Calculated properties

* scandium aluminum nitride ScAl₇N₈ (No. 8), Ce_Al, ordered alloy, Wyckoff position 2a, coordinated by 4 N at an average distance of 1.91 Å: HSE06 (remark: a further charge may be stable; not checked against measurements) max. stable charge state q 1 e, lowest stable defect charge state -1 e
* Zn₄SeS₃ (No. 215), Ta_Zn, alloy with ordered site occupancies: DD-RSH-CAM max. stable charge state q 3 e, lowest stable defect charge state -1 e